According to GGA-PBEsol, CoFeNi [I4mm, No. 107] has a DOS within ~0.2 eV of E$_F$ of 1.133 states/eV per atom, a mean magnitude of the group velocity on the Fermi surface of 2.626 10⁵ m/s, a spin polarization near the Fermi level of -66.39 %, a shear modulus (VRH average) of 80.17 GPa, a Young's modulus (Voigt–Reuss–Hill average) of 213.4 GPa and a C$_{11}$ of 354.9 GPa. In experiments on CoFeNi (Fm-3m), the Young's modulus is 162 GPa (polycrystal). In experiments on CoFeNi (fcc, Fm-3m), the shear modulus is 62.1 GPa. According to LDA, a (110)-oriented CCrNTi surface [P4/mmm, No. 123] (4.2 Å thick) (remark: doubtful) has a DOS within ~0.2 eV of E$_F$ of 0.856 states/eV per atom.